DFT results

We ran r2SCAN+rVV10 on monoclinic Ga4GeO8(20-1) grown on hexagonal BaAgP(0001) and found that its work of separation is 0.83 J/m², its shortest distance across is 2.58 Å and its interface dipole is 3.51 eV.